YZn11Si (C2/m)
functional: r2SCAN meta-GGA
energy of formation: -0.14 eV/atom

YPb3 (Pm-3m)
functional: r2SCAN meta-GGA
mean Bader basin volume (Y): 18.8 Å³
mean Bader basin volume (Pb): 32.0 Å³